Calculated properties

| Compound | Space group | System | Theory | Remark | Result |
|---|---|---|---|---|---|
| a single P adatom on Au(111) | - | - | RPBE | not checked against measurements | adatom adsorption energy, E_ads = E(slab+atom) − E(slab) − E(atom) -3.236 eV |
| reaction Al(iPr-amd)(CH3)2* → Al(iPr-amd)(CH3)* + CH3* on Co(0001) | - | iPr-amd: N,N'-diisopropylacetamidinate | rev-vdW-DF2 | this method puts whole depositions too far uphill | reaction energy with each species adsorbed separately -0.85 eV |
| Ga-Zn-O in the amorphous phase (Ga:Zn at. ratio 1:1) | - | O atom (bonded to 4 Zn; 2.69 Å from the defect) at interstitial H (charge -1; as H on metal; nearest metals Zn at 1.7 Å, Ga at 1.8 Å, Zn at 2.6 Å, Ga at 2.7 Å and Zn at 2.7 Å) | HSE06 on r2SCAN geometries | such values missed their lab check; a learned potential made the glass; usually not the lowest form at this charge | C_Q (e²qQ/h) of ¹⁷O -3.29 MHz |
| amorphous In-Ga-Zn oxide (In:Ga:Zn = 2:1:2) | - | In atom (neighbours O at 2.11, 2.15, 2.23, 2.23, 2.29 and 2.36 Å; nearest metal Ga at 3.15 Å; 3.82 Å from the defect) at an O vacancy (charge +2; the missing O was bonded to 1 In, 1 Ga and 1 Zn; nearest metals Ga at 1.9 Å, Zn at 2.0 Å, In at 2.6 Å, Ga at 3.3 Å and Ga at 3.3 Å) | r2SCAN meta-GGA | such values missed their lab check, which had only other elements; a learned potential made the glass; includes a lasting rearrangement of the glass | ¹¹⁵In quadrupolar coupling constant C_Q -135 MHz; ηQ 0.66 |
| tetragonal (P42/nmc) Hf0.75Zr0.25O2 with Ca on 3.12% of the cation sites and compensating vacancies on 1.56% of the O sites | - | stress-free, one quasi-random Hf23Zr8CaO63 cell | r2SCAN meta-GGA | not checked against measurements | average high-frequency dielectric constant ε∞ 4.76 |
| initially bare CoSi2(111), ending in a Si-Co-Si trilayer, after adsorbing 12.8 Br per nm² | - | 1.10 nm² cell | r2SCAN+rVV10 | a rebuilt layer, which a real surface needn't reach | mean Bader charge on the unmodified surface, lifted Si bonded to 3 added Br 0.41 e; average Bader atomic charge after the modification, for lifted surface Si bonded to 3 of the added Br 1.92 e |
| Ta2O5 (amorphous, 4.7 surface OH per nm²) | - | Br atom (bonded to Ta of the surface; accepting an H bond from O) of reacted HBr (split into Br (on Ta) and H (on O)), areal coverage of 0.79 per square nanometer | r2SCAN ΔSCF on r2SCAN+rVV10 geometries | its lab check passed, but had no case like this; one small patch, and a learned potential made the glass; the surface is metastable, as it has a lower form; other products may be lower | Br 3d5/2 BE (vs. E_vac of the adsorbate-free surface, one-point calibration to experiment) 73.14 eV |
| cubic C | Fd-3m, cubic | magnesium-tin pair (Mg_C–Sn_C), minimum-energy configuration at every charge state | DD-r2SCAN | - | relaxation volume for q = -1, EF at the VBM 24.0 Å^3; relaxation volume of the defect with charge -1, electron chemical potential at the CBM 23.1 Å^3; (dE_f/dε_∥)_min over orientations, (001) biaxial strain, tension positive, q = -1, EF = E_VBM -1331 meV/%; biaxial strain coefficient of the defect formation energy ((001) plane, tensile positive), highest value over all orientations, charge state -1, Fermi energy at the valence-band edge -1208 meV/%; minimum ∂E_form/∂ε over orientations, uniaxial tension along [110] with lateral relaxation, charge state -1, Fermi level at Ev -967 meV/%; upper limit over orientations of the formation energy vs. tensile strain slope, uniaxial stress along [110], charge -1, Fermi energy at the valence band edge -350 meV/% |
| GaN | - | tin-vacancy pair (Sn_Ga–V_N), charge +1, spin 1/2, about C1 symmetry, nucleus: Ga with 3 N at 1.90 to 1.93 Å, 3.24 Å from the atom with the most spin | DD-PBE0 on HSE06 geometries | the isotropic part lacks core polarization | isotropic hf interaction constant a of ⁶⁹Ga 400 MHz; ⁶⁹Ga anisotropic hyperfine parameter b (A∥ = a + 2b) 28.3 MHz |
| Ni2Si | Pnma | Cd on Si's site, rich limits set by the pure elements or spontaneous vacancies, ignoring other compounds | RPBE on r2SCAN geometries | not checked against measurements | heat of solution of bulk cadmium at the Ni-rich limit 0.55 eV; heat of solution of bulk cadmium at the Si-rich limit 2.10 eV |
| tetragonal HfSiO4 | I41/amd, tetragonal | phosphorus-yttrium pair (P_Si–Y_Hf), charge +1, spin 1/2, about Cs symmetry, nucleus: Y with 8 O at 2.19 to 2.48 Å, part of the defect, 2.48 Å from the atom with the most spin | DD-PBE0 on HSE06 geometries | the isotropic part lacks core polarization | ⁸⁹Y isotropic hyperfine coupling constant 2.58 MHz; Y-89 axial HFCC b (A∥ = a_iso + 2b) 0.04 MHz |
| bare β-Mo2N(001) | - | etch step Cl2(g) → 2 Cl (each on 2 Mo) (Cl2 breaking its Cl-Cl bond), 1.44 nm² cell | r2SCAN+rVV10 | not checked against measurements; r2SCAN+rVV10's magnetism here may be an artefact; the surface is metastable, as it has a lower form | reaction energy from the separated reactants to the product -6.00 eV |
| β-Ga2O3 | C2/m | Bi on Ga's site, on the Ga site with 6 O neighbours at a mean 2.00 Å, net spin 1 μB at charge +1 and 0 μB at charge 0 | r2SCAN + one-dimensional multiphonon theory with HSE06 coupling | other routes probably dominate; such values missed their lab check badly, and real capture can be far faster | σn(T = 300 K) for direct multiphonon capture of an electron at a defect of charge +1 7.2e-15 cm² |
| •N≡Ga3 dangling bond with an added F, near the interface of Al2O3 on Al0.25Ga0.75N(0001) | - | in the Al0.25Ga0.75N, 1.2 Å away from interface 2 with Al2O3, nitrogen face (000-1) | TASK | one site in one model; shallow levels aren't counted; a lower structure may be missing; the passivant doesn't stay bonded at the defect; the defect moves or rebonds away from this site; its depth differs with its charge | equilibrium charge state with EF = E_VBM of Al0.25Ga0.75N 0.00 e; stable charge state at the CBM of Al0.25Ga0.75N -2 e |
| 2×1-reconstructed Si(100) slab with both atoms of every dimer singly F-terminated | - | surface F atom (bonded to Si, and to Al of the adsorbate; 0.1 Å above the adsorbate-free surface's top heavy atom) beside intact adsorbed AlMe3, areal coverage of 0.85 per square nanometer | r2SCAN on r2SCAN+rVV10 geometries | at best metastable, as a reacted form is lower | Bader charge on F in the ground state -0.91 e; final-state partial charge on F from Bader analysis, including the charge of the core hole -0.12 e |
| amorphous In-Ga-Zn-O (In:Ga:Zn = 2:1:3) | - | In atom (bonded to 6 O at 2.11 to 2.31 Å), defect-free, melt-quenched sample 4 | r2SCAN meta-GGA | such values missed their lab check, which had only other elements; a learned potential made the glass | ¹¹⁵In quadrupolar coupling constant C_Q 210 MHz; ηQ 0.43 |
| bare W(110) | - | N atom (in C8H24N4Ta; bonded to 2 C and Ta, and to W of the surface; one of 3 alike) of the adsorbed product of the step Ta(NMe2)5 → Ta(NMe2)4* + NMe2*, coverage 0.88 per nm² | PBEsol ΔSCF on r2SCAN+rVV10 geometries | not checked against measurements; the product may have lower forms | core-level N 1s binding-energy shift (relative to N bonded to 2 C and Ta in gaseous Ta(NMe2)5, a mean over 5 such atoms, after adding the adsorbate-free surface's work function) 1.22 eV |
| Si2H6(ads) → SiH3SiH2(ads) + H(ads) on Si-terminated tetragonal MoSi2(112), CO-precovered at 9.7 nm⁻² | - | A = 1.24 nm² | r2SCAN+rVV10//rev-vdW-DF2 | the same calculation in rev-vdW-DF2 missed its lab check on clean surfaces' barriers; the layer has a lower arrangement that the search missed; the surface itself rearranges; the layer rearranges into a higher form than its reference, and a lower one may exist; may include a further rebuilding of the surface; a lower path may have been missed; any barrier to entering the layer is left out; the top lies below the separated reactants or products | transition-state energy relative to the gas-phase reactant -0.04 eV |
| bare monoclinic-phase HfO2 (001) substrate | - | C atom (bonded to H, 2 C and Ru, and to Hf of the surface; one of 2 alike) of intact adsorbed Ru(EtCp)2, areal coverage of 0.95 per square nanometer | PBEsol ΔSCF on r2SCAN+rVV10 geometries | not checked against measurements; the surface is metastable, as it has a lower form; partly dissociated, with a bond stretched by over 18%; a bond of the surface opens | core-level C 1s binding-energy shift (relative to C bonded to H, 2 C and Ru in gaseous Ru(EtCp)2, a mean over 2 such atoms) 0.10 eV |
| the aqueous conversion of [Fe(C2H4NO2)(OH)(H2O)3] (octahedral, quintet, ligand bound by 1 amine N and 1 carboxyl O) to [Fe(C2H4NO2)(OH)(H2O)2] (trigonal bipyramidal, quintet, ligand bound by 1 amine N and 1 carboxyl O) | - | balanced by liquid water; ligand, in any protonation state: glycinate | r2SCAN-D4/SMD//B3LYP-D4 with no outer waters | not checked against measurements | ΔG° at 25 °C -3.9 kJ/mol |
| amorphous In-Ga-Zn-O (In:Ga:Zn = 1:3:6) | - | Zn atom (bonded to 4 O at 1.96 to 2.04 Å), defect-free, melt-quenched sample 7 | r2SCAN meta-GGA | such values missed their lab check; a learned potential made the glass | ⁶⁷Zn quadrupolar coupling constant C_Q -15.7 MHz; ηQ 0.83 |
| In-Zn-O in the amorphous phase (In:Zn at. ratio 1:2) | - | Zn atom (neighbours O at 1.87, 1.95 and 2.14 Å; H at 1.57 Å; nearest metal Zn at 2.82 Å; 1.57 Å from the defect) at interstitial H (charge -1; as H on metal; nearest metals Zn at 1.6 Å, In at 1.9 Å, Zn at 2.1 Å, Zn at 2.6 Å and Zn at 3.2 Å) | HSE06 on r2SCAN geometries | such values missed their lab check; a learned potential made the glass; usually not the lowest form at this charge | ⁶⁷Zn quadrupolar coupling constant C_Q 33.2 MHz; ηQ 0.82 |
| adatom of boron on the NbSi2(10-12) surface terminated by silicon atoms | - | 1.0 B/nm², most stable site | BEEF-vdW on rescaled rev-vdW-DF2 geometries | the same calculation in rev-vdW-DF2 missed its lab check on pure metals | ΔE_B = E(B*) + (3/2) E(H2, gas) − E(*) − E(BH3, gas) -1.01 eV |
| Si3N4(0001) (beta phase) with surface concentrations of 6.0 × 10¹⁴ F/cm² and 6.0 × 10¹⁴ NH/cm² | - | ligand transfer F* + AlCl(CH3)2 → CH3* + AlFCl(CH3), which hands CH3 to a top Si atom (originally bonded to 3 N and 1 F), cell area 1.50 nm² | ωB97M-V//r2SCAN+rVV10 with a CCSD(T) cluster correction | not checked against measurements | initial-state adsorption energy E_ads (negative values indicate binding) -0.91 eV; ΔEr from isolated reactants to desorbed products -0.29 eV; energy of the adsorbed products relative to the separated reactants, before desorption -0.78 eV; E_des of the gaseous product 0.49 eV |
| the reaction AlH3(N(CH3)3)* → AlH2(N(CH3)3)* + H* on Al-terminated γ-TiAl(110) precovered with 8.8 CH3 per nm² | - | 1.37 nm² cell | harmonic transition-state theory on rev-vdW-DF2 | this method missed its lab check on clean surfaces' barriers; the surface itself rearranges; counts from the reactant's rearranged layer; the search may have missed a lower arrangement of the layer; may include a further rebuilding of the surface; the layer is metastable; may be too fast, as any rise to the separated fragments isn't counted | common logarithm of the reaction probability per surface collision from the gas phase at 300 °C, layer blocking not included -0.1 |
| otherwise pristine AlN(10-10) surface | - | reaction GaCl2* + H* → GaCl* + HCl(g) (elimination from an adsorbed fragment; the group's Cl leaves with the other site's H) at two bonded surface atoms (Al-H and N-GaCl2), simulation cell of area 1.23 nm² | HSE06-D3(BJ)//r2SCAN+rVV10 | not checked against measurements; the products lie above the transition state; the saddle covers only part of the step; the surface rearranged as it relaxed | activation energy 0.12 eV; overall barrier Eb (biggest climb from any state to a downstream state, up to and including desorption) 2.24 eV |
| gas-phase adduct of BBr3 with CH3CH2OH preceding protonolysis to BBr2OCH2CH3 and HBr | - | multiplicity = 1 | ωB97X-D3(BJ) | - | interatomic distance R(B-Br) for the bond cleaved during the reaction 1.98 angstrom; B-Br Mayer bond order (bond broken by the reaction) 1.18; interatomic distance R(H-O) for the bond cleaved during the reaction 0.97 angstrom; H-O Mayer bond order (bond broken by the reaction) 0.89; r(B–O) for the bond made in the reaction 1.58 angstrom; MBO(B–O) for the bond formed during the reaction 0.75 |
| an In vacancy with added 3 H near the interface of amorphous HfO2 on amorphous In2O3 | - | 3.0 Å into the amorphous In2O3 from interface 1 | HSE06 hybrid DFT | one site in one model; one charge is only metastable; the glass itself may hold the carrier; this method missed its lab check | Et − Ev (+2/+1), a-In2O3 2.13 eV |
| cubic Y2O3 | Ia-3 | Ca on Y's site next to Zr on Y's site, charge +1, spin 1/2, on the Y site with 6 O at a mean 2.28 Å and the Y site with 6 O at a mean 2.28 Å, about C1 symmetry, nucleus: O with 3 Y at 2.30 to 2.54 Å and 1 Ca at 2.50 Å, with the most spin | HSE06 hybrid DFT | - | ¹⁷O principal hyperfine coupling constant (smallest in magnitude) 79.3 MHz; ¹⁷O HFC principal value Aii (second largest in magnitude) 80.7 MHz; oxygen-17 hyperfine interaction tensor eigenvalue farthest from zero -268 MHz; core-polarization contribution to the ¹⁷O isotropic hyperfine coupling constant 98.9 MHz |
| (100)-oriented Si0.5Ge0.5 (2×1 surface reconstruction, termination of 1 Cl/dimer atom) | - | one impact of a neutral 25 eV Xe atom, normal incidence, b(Cl) = 0.53 Å and b(Ge) = 1.22 Å, with Cl 2.0 Å above the top and Ge at it, Ts = 0 K | r2SCAN molecular dynamics | not checked against measurements; a longer run might end differently; the slab is thin for this impact; one trajectory, not a mean | broken-bond count in the slab among the atoms that remain, after relaxation 4; number of new bonds in the slab between the atoms that remain, after relaxing 8 |
| Ga-Zn-O in the amorphous phase (Ga:Zn at. ratio 2:1) | - | O atom (neighbours Ga at 1.84 Å (which has 4 O), Ga at 1.86 Å (4 O), Ga at 1.89 Å (5 O)), melt-quench model no. 3, without defects, 1 eV smearing, energy calibration from the experimental ZnO peak position | r2SCAN with half a core hole | not checked against measurements; a learned potential made the glass | O K-edge XANES peak cross-section (only peak) 1.55 Mb |
| In-Ga-O in the amorphous phase (In:Ga at. ratio 2:1) | - | O atom (neighbours In at 2.08 Å (which has 6 O), In at 2.11 Å (6 O), In at 2.26 Å (7 O)), melt-quench model no. 2, without defects, 1 eV smearing, energy calibration from the experimental ZnO peak position | r2SCAN with half a core hole | such values missed their lab check; a learned potential made the glass | photon energy at which the O K-edge absorption cross section first reaches 0.25 Mb 531.11 eV; normalized first moment of the O K-edge XAS spectrum over 528–548 eV 538.22 eV; energy of the 1st of 4 peaks in the oxygen K-edge X-ray absorption spectrum 533.1 eV; hν at the 2nd of 4 O K-edge absorption maxima 535.8 eV; O K-edge XANES peak position (peak 3 of 4) 539.0 eV; O K-edge XANES peak energy (peak 4 of 4) 546.1 eV |